First-principles data

compound	symmetry	system	functional	remark	result
orthorhombic RhSi (rhodium monosilicide)	No. 62	Si self-interstitial	RPBE + transition-state theory with r2SCAN vibrations	the same calculation in r2SCAN missed its lab check on diffusion in compounds; a lower path may exist	base-10 logarithm of the a-axis defect diffusivity in cm²/s at 300 °C -13.6
AuAl	P21/m	interstitial Au, cell with β = 92°	r2SCAN + transition-state theory with r2SCAN vibrations	this method missed its lab check on diffusion in compounds	log10 Dd ∥ b (defect diffusivity in cm²/s, T = 300 °C) -6.7
orthorhombic NiSi (nickel monosilicide)	No. 62	Ni self-interstitial	RPBE + transition-state theory with r2SCAN vibrations	the same calculation in r2SCAN missed its lab check on diffusion in compounds	lg D of the migrating defect in the [001] direction (c axis), D in cm² s⁻¹, 300 °C -16.4
Si adatom on Si/Ti-terminated C54 TiSi2(100)	-	ideal cut, with a the shortest axis and c the longest	r2SCAN + transition-state theory with r2SCAN vibrations	this method missed its lab check on pure metals' adatoms; a lower path may exist; this ideal face wouldn't be stable in equilibrium; the path runs obliquely to this direction	log10 of the defect diffusion coefficient along [0-11] in cm²/s at 300 °C -12.8
orthorhombic Ni₂Si (dinickel silicide)	No. 62	substitutional Ni on the Si sublattice paired with a single Si vacancy	r2SCAN + transition-state theory with r2SCAN vibrations	this method missed its lab check on diffusion in compounds; a lower path may exist; uses lower magnetic states in which it wasn't relaxed	base-10 logarithm of the a-axis defect diffusivity in cm²/s at 300 °C -21.1